At the revTPSS level, a neutral Nb vacancy in NbMoCN (P3m1) (36-atom cell) shows an electronic DOS in a window of about ±0.4 eV centered on the Fermi energy of 0.293 states/eV per atom.
According to PET-OMat-S (machine-learned potential), CdAg<sub>3</sub> (Pm-3m) has a cell volume per atom of 19 Å³ per atom.
At the PBEsol level, the (100) surface of Zn5S3Se2 (C2) (4.3 Å film) shows an electron affinity (EA) of 4.0 eV.
At the rev-vdW-DF2 level, neutral tungsten on the selenium site (W<sub>Se</sub>) (site 2 of 3) in ordered W<sub>0.5</sub>Mo<sub>0.5</sub>S<sub>0.5</sub>Se<sub>1.5</sub> (P3m1) (24-atom cell, from the pure elements) shows an energy of formation of 5.7 eV.
According to WC, the (0001) hexagonal Na<sub>3</sub>Sb surface (P6<sub>3</sub>/mmc) (4.7 Å film) (remark: doubtful: it includes the strain energy of another functional's geometry) has a specific surface energy of 0.3 J/m².
According to PBE0@PBE, the (11-20) surface of LiCaAlF6 (P312) (7.5 Å film) has an electron affinity (EA) of 1.5 eV.
According to r2SCAN, AgCuNiSn (F-43m) has a softest optical mode frequency at q = 0 (negative if unstable) of 129.5 cm-1.
According to LDA (VWN), BiSbSTe<sub>2</sub> (R3m) has a hole effective mass (harmonic mean over directions) of 0.158 m_0.
At the WC level, the (11-20) surface of Al2PAs (R3m) (7.9 Å film) shows an electron affinity (EA) of 4.5 eV.
At the r2SCAN level, a cadmium-for-gallium substitution (Cd<sub>Ga</sub>) (site 1 of 3) in ordered Ga<sub>0.6</sub>Al<sub>0.4</sub>As (Cm) (1 in 9) shows a lattice parameter a of 6.982 Å, a b-axis lattice constant of 4.033 Å, a c lattice constant of 16.59 Å, a mean distance between the dopant and its 4 nearest neighbours of 2.595 Å and a volumetric strain based on volume per atom of 1.299 %.
According to r2SCAN, a free-standing 2D crystal of ordered InSe<sub>0.5</sub>Te<sub>0.25</sub>S<sub>0.25</sub> (remark: doubtful) has an ionization potential (IP) of 6.0 eV.
At the HSE06@PBE level, Ba2Sr3Ta2Nb2O15 (P3m1) shows a calculated band gap of 5.0 eV.